DFT results

Formula, Space group, Case, Theory, Remark, Result
tetragonal Ta2Au2In, I4/mmm, -, vdW-DF-cx, -, density of states within about 0.2 eV of the Fermi level 0.848 states/eV per atom
orthorhombic LuZr3, Pmm2, -, LDA (VWN), "doubtful: the average over energy may be far from the value at the Fermi level itself, and can even change the other way", density of states within about 0.2 eV of the Fermi level 0.948 states/eV per atom; mean Fermi velocity 2.548 10⁵ m/s
Fe2Co, P-3m1, +3% biaxial strain in the (0001) plane, r²SCAN+rVV10, -, density of states within about 0.2 eV of the Fermi level 0.384 states/eV per atom; spin polarisation near the Fermi level -32.26 %; largest spin moment on one atom 2.998 μB
rhombohedral VWO2, R-3m, -, AM05, -, density of states within about 0.2 eV of the Fermi level 0.566 states/eV per atom; mean Fermi velocity 3.653 10⁵ m/s
MnP-type PtGe, Pnma, +0.75% biaxial strain in the (100) plane, r²SCAN+SOC, -, "density of states within about 0.2 eV of the Fermi level 0.258 states/eV per atom; energy relative to the unstrained cell 1.213 meV/atom; mean in-plane stress, positive in tension 1.534 GPa"
cubic RhSn2, Fm-3m, -, r2SCAN, -, "density of states within about 0.2 eV of the Fermi level 0.362 states/eV per atom; mean Fermi velocity 8.924 10⁵ m/s; Drude plasma energy (mean over directions) 6.176 eV; resistivity times mean free path, ρλ (mean over directions) 12.23 10⁻¹⁶ Ω m²"
Sn2GeSi5, P3m1, -1.6% biaxial strain in the (0001) plane, TPSS, -, "density of states within about 0.2 eV of the Fermi level 0.103 states/eV per atom; energy relative to the unstrained cell 6.296 meV/atom; mean in-plane stress, positive in tension -2.586 GPa"
B19 MoRh, -, -, LDA, -, density of states within about 0.2 eV of the Fermi level 0.790 states/eV per atom; mean Fermi velocity 5.065 10⁵ m/s
TaVB4, P6/mmm, -, HSEsol+SOC, -, density of states within about 0.2 eV of the Fermi level 0.314 states/eV per atom
cubic ZrIrPdAl, F-43m, -, rev-vdW-DF2, -, density of states within about 0.2 eV of the Fermi level 0.565 states/eV per atom; mean Fermi velocity 4.447 10⁵ m/s
BaYPt2, P4/mmm, -, HSE06, -, density of states within about 0.2 eV of the Fermi level 0.349 states/eV per atom; mean Fermi velocity 6.888 10⁵ m/s; shear modulus (Hill average) 27.05 GPa; Young's modulus (Hill average) 71.61 GPa; elastic constant C11 113.8 GPa; elastic constant C12 46.61 GPa
rhombohedral BiAlPAs, R3m, -, MS-PBEl, -, density of states within about 0.2 eV of the Fermi level 0.309 states/eV per atom
trigonal Hf3SSe4Te, P3m1, "+1% uniaxial strain along [11-20], other dimensions held", vdW-DF3-opt1, -, density of states within about 0.2 eV of the Fermi level 0.190 states/eV per atom
rhombohedral PbSi3CGe3, R3m, -, PBEsol, -, density of states within about 0.2 eV of the Fermi level 0.054 states/eV per atom
cubic Y3AlN, Pm-3m, +0.8% biaxial strain in the (111) plane, PBEsol, -, "density of states within about 0.2 eV of the Fermi level 0.388 states/eV per atom; Drude plasma energy (mean over directions) 3.191 eV; Drude plasma energy (in the basal plane) 3.188 eV; Drude plasma energy (along c) 3.197 eV; resistivity times mean free path, ρλ (mean over directions) 22.39 10⁻¹⁶ Ω m²; resistivity times mean free path, ρλ (in the basal plane) 22.36 10⁻¹⁶ Ω m²"
LiMn3S4F2, P-3m1, +2% uniaxial strain along [11-20], r²SCAN+rVV10, -, "density of states within about 0.2 eV of the Fermi level 0.260 states/eV per atom; spin polarisation near the Fermi level 95.20 %; largest spin moment on one atom 4.144 μB; energy relative to the unstrained cell 1.667 meV/atom; uniaxial stress, positive in tension 1.750 GPa"
monoclinic KO2F2, C2/m, -, PBEsol+D3(BJ), -, density of states within about 0.2 eV of the Fermi level 0.633 states/eV per atom
ZrVSi, P4/nmm, on the lattice of NbVSi, SCAN, -, density of states within about 0.2 eV of the Fermi level 0.430 states/eV per atom
La2IrAg, P4/mmm, -, HISS+SOC, -, density of states within about 0.2 eV of the Fermi level 0.590 states/eV per atom; mean Fermi velocity 6.329 10⁵ m/s
rhombohedral La2SnSe, R-3m, -, SCAN+rVV10, -, density of states within about 0.2 eV of the Fermi level 0.397 states/eV per atom; mean Fermi velocity 3.662 10⁵ m/s
hexagonal Ag3Cu, P6_3/mmc, -, PBEsol, -, density of states within about 0.2 eV of the Fermi level 0.315 states/eV per atom
tetragonal In2AgZn, P4mm, -, LDA, -, density of states within about 0.2 eV of the Fermi level 0.348 states/eV per atom
LaAgMgAl4, P4/mmm, -, LDA (VWN), -, density of states within about 0.2 eV of the Fermi level 0.392 states/eV per atom
MgPtCu2, P4/mmm, -, SCAN, -, density of states within about 0.2 eV of the Fermi level 0.199 states/eV per atom; mean Fermi velocity 8.922 10⁵ m/s